DFT results

With HSE12s, we obtain for Zn4NiSc [P-6m2, No. 187] a computed band-gap energy of 0.0 eV.
Calculations on Sc4SbTe4 [C2/m, No. 12] with HSE03 yield a DOS near EF (about ±0.2 eV) of 0.291 states/eV per atom.
With HSE, we obtain for ZrRuAuZn [Pmmm] (on the lattice of ZrRuRhZn) a DOS near EF (about ±0.2 eV) of 0.562 states/eV per atom and a Fermi-surface average of vF of 3.959 10⁵ m/s.
With HSE, we obtain for PdLaAs [I41md, No. 109] an elastic constant C33 of 185.2 GPa, an elastic constant C44 of 29.70 GPa, a Poisson's ratio (Voigt–Reuss–Hill average) of 0.333, a polycrystalline P-wave velocity of 4.385 km s⁻¹, a shear sound speed (polycrystalline) of 2.192 km s⁻¹ and a Debye temperature from elastic constants of 258.9 K.
With DFT-LDA, we obtain for AgCaCoH6 [F-43m] a mean atomic volume of 8 A^3/atom.
With r²SCAN+D4, we obtain for Lu3MgO [Pm-3m, No. 221] (+3% biaxial strain in the (111) plane) a DOS near EF (about ±0.2 eV) of 0.530 states/eV per atom.
With GGA-PBEsol, we obtain for BiNiBaO6 [P312, No. 149] an elastic constant C13 of 54.76 GPa, an elastic constant C33 of 97.75 GPa, an elastic constant C44 of 31.22 GPa, a max. atomic spin moment ms of 0.279 μB, a Poisson's ratio (Voigt–Reuss–Hill average) of 0.382 and a polycrystalline P-wave velocity of 4.365 km s⁻¹.
With vdW-DF-C09, we obtain for NbIr2 [Cmcm] (remark: doubtful: it includes the strain energy of another functional's geometry) an E_form of -0.5 eV per atom.
With PBEsol+D3(BJ), we obtain for RbTlS2 [P-6m2] an E_form of -0.7 eV per atom.
Calculations on Al5C3N [P63mc] (+1.5% biaxial strain in the (10-10) plane) with r²SCAN yield a static dielectric constant of 14.
Calculations on Hg2Be2Se3S [Pm, No. 6] with HSE yield a computed band-gap energy of 1.5 eV.
Calculations on AlCuAg2 [Pmmm, No. 47] with MACE-MPA-0 (machine-learned potential) yield a K0 of 94 GPa.